First-principles data

Ru2ScSi2 [I4/mmm] was studied in DFT-r2SCAN, where its rigidity modulus equals 72 GPa and its elastic modulus equals 190 GPa. Ru2CrV [Fm-3m] was studied in DFT-r2SCAN, where its volume equals 13 A^3/atom. KNa2Sb [Fm-3m] was studied in HSEsol, where its calculated direct gap Eg^dir equals 1.45 eV, its calculated energy gap including spin-orbit interaction equals 1.26 eV, its crystal density equals 3.06 g/cm³ and its signed distance to the hull of all other phases (positive above) equals -7 meV per atom. In experiments on it, the band gap is 1.0 eV (cubic, p-type photocathode) and the band gap is 1.0 eV. Mn3Mo5Hf4 [P-6m2] was studied in DFT-r2SCAN, where its magnetic moment equals 0.0 Bohr magnetons per atom.